We ran r2SCAN on MgHg2CdSe4 (I-42m) and found that its root mean square displacement (RMSD) of magnesium atoms along a single axis at 0 K is 6.2 pm, its root mean square displacement (RMSD) of magnesium atoms along a single axis at 300 K is 13.7 pm, its root mean square displacement (RMSD) of selenium atoms along a single axis at 0 K is 4.7 pm, its root mean square displacement (RMSD) of selenium atoms along a single axis at 300 K is 13.7 pm, its root mean square displacement (RMSD) of cadmium atoms along a single axis at 0 K is 4.9 pm and its root mean square displacement (RMSD) of cadmium atoms along a single axis at 300 K is 15.5 pm.

When MgBeSn2As4 (I-4) is calculated with r²SCAN+rVV10 and r²SCAN (remark: signs depend on the cell's orientation), the piezoelectric strain constant d14 is 0.9 pC/N, the piezoelectric strain constant d15 is -0.5 pC/N, the piezoelectric strain constant d31 is -0.9 pC/N and the piezoelectric strain constant d36 is -0.8 pC/N.

When BaSr2Ga2Ge2 (Immm) is calculated with r2SCAN, the plasma frequency is 2.3 eV, the root mean square electron velocity on the Fermi surface is 0.48 ×10⁶ m/s, the electronic density of states N(EF) for both spin directions is 0.27 per eV per atom, the electron-phonon coupling strength is 0.42, the electron-phonon coupling parameter for transport is 0.44 and the phonon energy at which the cumulative transport electron-phonon coupling reaches half its total is 9.5 meV.

We ran r2SCAN on Ca5Ir3O12 (P-62m) and found that its centroid of the Ca-projected phonon DOS is 222 cm⁻¹, its centroid of the Ir-projected phonon DOS is 187 cm⁻¹ and its centroid of the O-projected phonon DOS is 440 cm⁻¹.

When Bi4Te5S (Cm) (at 300 K) is calculated with r²SCAN+rVV10, the median vg of heat-carrying phonons along the κ_max direction is 1.1 km s⁻¹ and the τ_median of heat carriers along the axis of largest κ is 15 ps.

When Cu2CdGeTeSe3 (Cm) (at 300 K) is calculated with r²SCAN+rVV10, the frequency at which the normalised accumulated lattice thermal conductivity reaches 50% is 27 cm⁻¹ and the frequency at which the normalised accumulated lattice thermal conductivity reaches 90% is 71 cm⁻¹.

When thallium trifluoride (TlF3) (Pnma) is calculated with r2SCAN, the average self-force constant of Tl is 244 N/m and the average self-force constant of F is 98 N/m.

We ran HSE06 with spin–orbit coupling on conduction electrons in Na2OsO4 (P-62m) (remark: The electrons are so heavy that they may hop rather than move in bands, which the calculation assumes) and found that its (S²σ/τ)_max at T = 300 K is 4.3 ×10¹⁰ W/(m K² s), its (S²σ/τ)_max at T = 600 K is 7.7 ×10¹⁰ W/(m K² s) and its (S²σ/τ)_max at T = 900 K is 8.3 ×10¹⁰ W/(m K² s).

When tetragonal bismuth oxide iodide is calculated with r²SCAN and r²SCAN+rVV10, the ωLO,max is 497 cm⁻¹.

We ran r2SCAN on NaLi3Si6 (Pnma) and found that its vibrational Helmholtz energy A_vib at 50 K is 51 meV atom⁻¹, its vibrational Helmholtz energy A_vib at 100 K is 49 meV atom⁻¹, its vibrational Helmholtz energy A_vib at 200 K is 39 meV atom⁻¹, its vibrational Helmholtz energy A_vib at 298 K is 20 meV atom⁻¹, its vibrational Helmholtz energy A_vib at 600 K is -79 meV atom⁻¹ and its vibrational Helmholtz energy A_vib at 1000 K is -267 meV atom⁻¹.

We ran r2SCAN on Gd2GeO5 (C2/c) and found that its net spin moment is 0.00 μ_B/atom.

We ran r2SCAN on Mg3Nb2O8 (Cmce) (at 300 K) and found that its lattice contribution to the thermal conductivity along a within one grain of size 100 nm is 6.2 W/mK, its b-axis lattice thermal conductivity of a single 100 nm grain is 4.3 W/mK and its intragranular κ_lat along the c axis (grain size 100 nm) is 5.9 W/mK.

We ran HSE06 with spin–orbit coupling on LaIr4B4 (P42/n) and found that its undoped Seebeck coefficient at 300 K is 5 μV/K, its undoped Seebeck coefficient at 600 K is 8 μV/K and its undoped Seebeck coefficient at 900 K is 13 μV/K.

When mobile holes (h⁺) in SbO(AsO4) (C2/c) is calculated with r²SCAN with spin–orbit coupling, the thermoelectric power (TEP) at 300 K with doping of 1e+18 per cubic centimetre is 740 μV/K, the thermoelectric power (TEP) at 300 K with doping of 1e+19 per cubic centimetre is 542 μV/K, the thermoelectric power (TEP) at 300 K with doping of 1e+20 per cubic centimetre is 346 μV/K and the thermoelectric power (TEP) at 300 K with doping of 1e+21 per cubic centimetre is 157 μV/K.

We ran r²SCAN with spin–orbit coupling on mobile holes (h⁺) in BaPtGe (P213) (remark: The undoped crystal's own electrons and holes change the coefficient by 10 μV/K or more up to 10²¹ per cm³ at 300 K, up to 10²¹ at 600 K and up to 10²¹ at 900 K, and the second set's often at heavier doping and lower temperature too. Those values hang on the overlap, and on giving electrons and holes the same relaxation time. HSE06 gives these bands no gap) and found that its thermoelectric power (TEP) at 300 K with doping of 1e+18 per cubic centimetre is 6 μV/K, its thermoelectric power (TEP) at 300 K with doping of 1e+19 per cubic centimetre is 6 μV/K, its thermoelectric power (TEP) at 300 K with doping of 1e+20 per cubic centimetre is 6 μV/K and its thermoelectric power (TEP) at 300 K with doping of 1e+21 per cubic centimetre is 5 μV/K.

We ran r²SCAN+rVV10 on Cs2CdTe2 (Ibam) and found that its centroid of the Cs-projected phonon DOS is 52 cm⁻¹, its centroid of the Cd-projected phonon DOS is 96 cm⁻¹ and its centroid of the Te-projected phonon DOS is 81 cm⁻¹.